DFT results

* orthorhombic zinc silicon nitride(100) surface, 10.5 Å slab: HSE06@PBE IP 6.49 eV
* HfTi2 (P-3m1), neutral Ti vacancy (next to 12 Ti), 24-atom cell: GGA-PBEsol (remark: doubtful: the average over energy may be far from the value at the Fermi level itself, and can even change the other way) DOS within ~0.4 eV of EF 1.177 states/eV per atom
* CaPd5 (P6/mmm), Sr at the Ca position, +1.6% (0001) epitaxial strain, dopant fraction 1/6: MACE-MPA-0 (machine-learned potential) energy of substitution -0.03 eV
* hexagonal La2O3 (P-3m1): vdW-DF2 theoretical E_gap 3.75 eV; vs experimental value: band gap = 5.5 eV
* GePdPtSi(100) surface (Pmn2_1), 5.4 Å slab: r²SCAN (remark: doubtful: it includes the strain energy of another functional's geometry) surface energy per unit area 1.38 J/m^2
* TaNbC2 (R-3m), (11-20) surface, 6.3 Å film: GGA-PBEsol mean nearest-neighbour (NN) spacing 2.120 Å, film thickness (nucleus to nucleus) 4.708 Å, minimum atomic pair distance r_min 2.062 Å
* LaPb2Sn (P4/mmm): GGA-PBE (remark: doubtful: the average over energy may be far from the value at the Fermi level itself, and can even change the other way) DOS within ~0.4 eV of EF 0.622 states/eV per atom
* tungsten(IV) sulfide (WS2) (P6_3/mmc), free-standing 2D crystal, 4L: r2SCAN+rVV10 cleavage energy Ecl 0.39 J/m^2